Simulation summary

CH2CCH2(ads) on HfN(100) with Hf/N termination by optB88-vdW//rev-vdW-DF2 (remark: the same calculation in rev-vdW-DF2 missed its lab check) -> adsorption energy (negative if bound) -2.15 eV, formation energy (against CH4(g) and H2(g)) 2.49 eV
gallium(III) arsenide, B_Ga-As_Ga, most favourable atomic arrangement for each defect charge by HSE -> lowest principal value of the elastic dipole (positive if it expands the crystal) (charge 0) -11.3 eV, middle principal value of the elastic dipole (positive if it expands the crystal) (charge 0) -9.0 eV, highest principal value of the elastic dipole (positive if it expands the crystal) (charge 0) 1.9 eV